Calculated properties

orthorhombic BaSI (Immm) by PBEsol -> E_f -1.76 eV atom⁻¹
triclinic BaAgO4 (P-1) by r²SCAN -> E_f -1.04 eV atom⁻¹
hexagonal MgPt2 (P-62m) by HSE06 (remark: doubtful: it includes the strain energy of another functional's geometry) -> E_f -0.68 eV atom⁻¹
PbCd3Se4 (Cm) by r²SCAN -> E_f -0.66 eV atom⁻¹
Ag3NbSe3Te (R3m) by PET-OMAD-S (machine-learned potential) -> E_f -0.33 eV atom⁻¹
Ni2PdSn (Cmcm) by r²SCAN -> E_f -0.20 eV atom⁻¹
trigonal Mg5CdSe6 (P31m) by PBEsol -> E_f -1.11 eV atom⁻¹
hexagonal WTaRh6 (P-6m2) by MACE-MPA-0 (machine-learned potential) -> E_f -0.42 eV atom⁻¹
cubic Sr2GaNbO6 (Fm-3m) by LDA (remark: doubtful: it includes the strain energy of another functional's geometry) -> E_f -3.09 eV atom⁻¹
rhombohedral ordered Sn0.75Si0.25O2 (R-3) by r²SCAN -> E_f -1.93 eV atom⁻¹
orthorhombic Bi4S3O4 (Amm2) by PBEsol -> E_f -0.92 eV atom⁻¹
SrPdGa3 (I4mm) by PET-OMat-S (machine-learned potential) -> E_f -0.59 eV atom⁻¹
BiSb3P4S4 (P1) by MACE-MPA-0+D3(BJ) (machine-learned potential) -> E_f -0.08 eV atom⁻¹
chalcopyrite zinc tin nitride (I-42d) by r²SCAN -> E_f -0.08 eV atom⁻¹
orthorhombic TiVMo2N2 (Imm2) by r²SCAN -> E_f -0.80 eV atom⁻¹
rhombohedral In4AlN2Sb3 (R3m) by HSE06 -> E_f 0.17 eV atom⁻¹